clean Mo(110), MoCl5 adsorbed on a full inhibitor layer of butylamine (bound by BuNH2 → C4H10N* + ½ H2; 5.9 per nm²), 1.54 nm² cell by r2SCAN+rVV10 (remark: not checked against measurements; it binds more strongly between the inhibitors; the adsorbed precursor is ionized, so this holds only at about one per cell) -> molecular E_ads, negative for exothermic adsorption -1.67 eV
monoclinic HfO2 (space group P21/c), tellurium dopant on an oxygen site (TeO), on the O site with 4 Hf neighbours at a mean 2.20 Å, net spin 0 μB at charge +4 and 1 μB at charge +3 by DD-r2SCAN (remark: it has rearranged away from the named sites; one charge is never the lowest (negative U); an unsure charge correction; such values missed their lab check) -> vertical emission energy for radiative electron capture at charge state +4 1.77 eV, Franck-Condon photoionization energy for electron release from charge +3 4.92 eV
low-cristobalite SiO2 (101) facet terminated by single silanols at 4.9/nm², F atom (in F4HOW; bonded to W; one of 4 alike) of the adsorbed product of the step O-WF5* + H2O → O-WF4(OH)* + HF (earlier: WF6 binds at O-H and loses F as HF), coverage 0.61 per nm² by r2SCAN on r2SCAN+rVV10 geometries (remark: the product may have lower forms; less sure, as electrons probably drifted into a level that the hole pulls down) -> q_Bader(F) with the core hole (hole charge included) 0.06 e, Bader electrons gained by the adsorbate upon core-hole creation (overestimates the charge transfer) 0.25
c-BN, nitrogen–boron divacancy (VN–VB), charge -1, spin 1/2, about Cs symmetry, nucleus: B with 4 N at 1.48 to 1.60 Å, 3.04 Å from the atom with the most spin, mean of 2 alike by DD-PBE0 on HSE06 geometries -> isotropic hyperfine parameter a for ¹¹B -3.54 MHz, A_dip(¹¹B) (A∥ = A_iso + 2A_dip) 0.66 MHz, CQ(¹¹B) -1.17 MHz, N↑ − N↓ in the atom's Voronoi cell -0.002 electrons
am-InGaZnO4, O atom (bonded to 1 In and 3 Zn; 3.41 Å from the defect) at an O vacancy holding two H (charge +2; as one H on metal and a hydroxyl; the missing O was bonded to 2 In, 1 Ga and 1 Zn; nearest metals In at 2.0 Å, Zn at 2.1 Å, Ga at 2.3 Å, In at 2.8 Å and Zn at 3.2 Å) by r2SCAN meta-GGA (remark: such values missed their lab check; a learned potential made the glass) -> NQCC C_Q for ¹⁷O 3.72 MHz, quadrupolar asymmetry parameter ηQ 0.69
electron-attachment-induced CO loss from gas-phase Co(SiH3)(CO) giving Co(SiH3)⁻ by ωB97M-V//ωB97X-D3(BJ) (remark: not checked against measurements; a ground state's spin is unsure) -> 0 K thermochemical limit for the reaction 0.39 eV
monoclinic (P21/c) ZrO2 with N on 3.12% of the anion sites and F on 3.12% of the anion sites, stress-free, Zr32O60N2F2 cell by r2SCAN+rVV10 (remark: not checked against measurements) -> minimum pseudocubic lattice parameter 5.149 angstrom, second-longest pseudocubic lattice parameter 5.223 angstrom, longest pseudocubic lattice constant 5.312 angstrom
m-ZrO2(-111) hydroxylated with 4.5 bridging OH nm⁻², reaction [C2H3O2]* + MoO2Cl2 → Cl* + [C2H3O2]MoO2Cl* at a full inhibitor layer of acetic acid (bound by AcOH + OH* → C2H3O2* + H2O; 4.5 per nm²), less one molecule per cell,, 1.33 nm² cell by HSE06-D3(BJ)//r2SCAN+rVV10 (remark: not checked against measurements; in the adsorbed product the ligand only bridges to the surface) -> reaction energy from the separated reactants to the adsorbed products -0.79 eV
o-Hf0.5Zr0.5O2 (Pca2₁, polar), (011) film at +1% biaxial strain, one quasi-random Hf16Zr16O64 cell, single domain, axis 1 the long one and 3 along the polarization as counted from fluorite by r2SCAN+rVV10 (remark: not checked against measurements) -> elastic tensor component C44 92 GPa, elastic tensor component C55 87 GPa, elastic tensor component C66 128 GPa
gas-phase addition reaction of MoOCl4 with SiH4 giving MoH(SiH3O)Cl4 by PBE0-D3(BJ) on a saddle from the learned potential OrbMol-v2 (remark: not checked against measurements; DFT didn't confirm this saddle) -> electronic energy of the singlet transition state relative to the separated reactants 105.0 kJ mol⁻¹
Bi-doped polar orthorhombic HfO2 (Pca2₁) with Bi on 6.25% of cation sites and charge-compensating vacancies on 1.56% of O sites, stress-free, one quasi-random Hf30Bi2O63 cell, uniform polarization reversal through the tetragonal structure by HSE06 on r2SCAN+rVV10 geometries (remark: the tetragonal structure is distorted) -> calculated band gap (at the transition state) 3.75 eV
MoSi2(110)/O/MoSi2(110) contact (C11b leads, 28.2 O atoms/nm²), listed from the bottom up, close-packed rows parallel by r2SCAN meta-GGA (remark: an idealized interface; a lower structure may exist) -> σ_Bader(O) -46.7 e/nm²
unsupported (001) nanosheet comprising 6 cationic layers of orthorhombic Pca21-Hf0.5Zr0.5O2, polar axis c, Hf and Zr in alternate planes, with 2 × (O replaced by NH) on each face per 26 Å² cell, faces named by its polarization as cut by PBEsol on r2SCAN+rVV10 geometries (remark: not checked against measurements) -> parent bulk phase energy with the monoclinic (P21/c) bulk set to zero 55.8 meV per cation
hydrogen-covered Si(001) (2×1 reconstruction, lateral strain −1.5%), neutral Sn atom on Si's site, 2.29 nm² cell by r2SCAN+rVV10 -> Hirshfeld charge of the Sn atom (in the sixth atomic layer) 0.08 e, Hirshfeld charge of the Sn atom (in the ninth atomic layer) 0.08 e
Ca-doped polar orthorhombic ZrO2 (Pca2₁) with Ca on 3.12% of cation sites and charge-compensating vacancies on 1.56% of O sites, stress-free, one quasi-random Zr31CaO63 cell, uniform polarization reversal with the polar and spacer layers swapping roles by GGA-PBEsol (remark: not checked against measurements) -> ΔEsw (switching barrier) 40.1 meV per formula unit, energy of the polarization-reversed state with respect to the starting state, for a fixed dopant arrangement 18.5 meV per formula unit, spontaneous polarization Ps (half the switched charge along c) 49.6 μC/cm2
isolated system of one neutral bromine atom and one neutral iodine atom, lowest electronic state found, the interaction energy over the bare nuclei's repulsion by scalar-relativistic r2SCAN (remark: not checked against measurements) -> screening function φ(0.3 Å) 0.122, screening function φ(0.35 Å) 0.0971, screening function φ(0.4 Å) 0.0773, screening function φ(0.45 Å) 0.0614, screening function φ(0.5 Å) 0.0499, screening function φ(0.6 Å) 0.0345
antiparallel bilayer of MoSe2 in AbA BaB stacking, sites lettered from the bottom, anions in capitals by optB86b-vdW (remark: not checked against measurements; sensitive to the choice of valence shells) -> van der Waals gap (distance between facing atomic planes) 3.175 angstrom
isolated system of one neutral argon atom and one neutral antimony atom, lowest electronic state found, relative to the separate atoms by scalar-relativistic CCSD(T) (remark: not checked against measurements) -> interaction energy ΔE_int at 2.6 Å 1.234 eV, interaction energy ΔE_int at 2.8 Å 0.689 eV, interaction energy ΔE_int at 3 Å 0.373 eV, interaction energy ΔE_int at 3.25 Å 0.161 eV, interaction energy ΔE_int at 3.5 Å 0.060 eV, interaction energy ΔE_int at 3.75 Å 0.015 eV
reaction of adsorbed RuOF4 with adsorbed BH2 to form adsorbed RuOF3 and BH2F on Ru(0001) by rev-vdW-DF2 (remark: this method puts whole depositions too far uphill; a bond is so stretched that an adsorbate may be little more than its pieces) -> reaction energy relative to isolated adsorbed species, without coadsorbate interactions -1.35 eV
clean Cu(111), Cl atom (in Cl3MoO; bonded to Mo) of reacted MoOCl4 (split into Cl3MoO (on Cu) and Cl (on Cu)), coverage 1.14 per nm² by r2SCAN on r2SCAN+rVV10 geometries (remark: other products may be lower; a charge-transfer final state, so the main line may lie higher) -> q_Bader(Cl) with the core hole (hole charge included) 0.03 e, Bader electrons gained by the adsorbate upon core-hole creation (overestimates the charge transfer) 0.85
amorphous Ga-Zn oxide (Ga:Zn = 5:1), Zn atom (neighbours O at 1.86, 1.98, 2.03 and 2.08 Å; nearest metal Ga at 2.67 Å; 4.87 Å from the defect) at an O vacancy holding one H (charge 0; as H on metal; the missing O was bonded to 3 Ga; nearest metals Ga at 1.6 Å, Ga at 1.8 Å, Ga at 2.0 Å, Ga at 3.5 Å and Ga at 3.5 Å) by HSE06 on r2SCAN geometries (remark: not checked against measurements; a learned potential made the glass; the structure isn't a minimum in HSE06; the isotropic part lacks core polarization; this form is never the stable one in HSE06) -> isotropic ⁶⁷Zn hyperfine coupling constant 12.7 MHz, principal value of A(⁶⁷Zn) with the smallest magnitude 11.9 MHz, intermediate-magnitude principal component of the zinc-67 hyperfine interaction 12.2 MHz, principal value of A(⁶⁷Zn) with the largest magnitude 13.9 MHz
Co(CH2CHCH)/CoAl(110) with mixed Al/Co termination by optB88-vdW//rev-vdW-DF2 (remark: the same calculation in rev-vdW-DF2 missed its lab check) -> formation energy relative to Co(s), CH4(g) and H2(g) 3.69 eV
substitutional Ir on the Ta site in amorphous TaB2, mean over sites by r2SCAN meta-GGA (remark: not checked against measurements; a learned potential made the glass; some hops differ from the host atom's; sites were chosen for an easy hop of the host's atom) -> binding energy to a neighboring Ta vacancy (positive = attractive) 0.06 eV, activation energy of the vacancy hop relative to that of Ta itself (difference in barriers minus vacancy binding) -1.12 eV
extra Ga atom in OSG (SiCOH) with a methyl group on every Si, mean over cells' lowest sites by PBEsol on r2SCAN geometries (remark: not checked against measurements; the glass is a bond-switching model; inside a band) -> charge-state transition level (2+/+) referenced to the VBM -0.78 eV